When BaRh2P2 (space group I4/mmm) (r2SCAN structure) is calculated with HSE06, the mean Fermi velocity vF is 6.20 ×10⁵ m/s.

We ran r2SCAN+SOC on hexagonal HfPtAl (space group P-62m, #189) (r2SCAN-relaxed structure) and found that its mean Fermi velocity vF is 3.61 ×10⁵ m/s.

When orthorhombic BaPtAs2 (space group Cmcm, #63) (r2SCAN-relaxed structure, c < a < b) is calculated with HSE06, the mean Fermi velocity vF is 7.99 ×10⁵ m/s.

We ran GGA-PBEsol on fluorite-type ScH2 (r2SCAN-relaxed structure) and found that its mean Fermi velocity vF is 5.70 ×10⁵ m/s.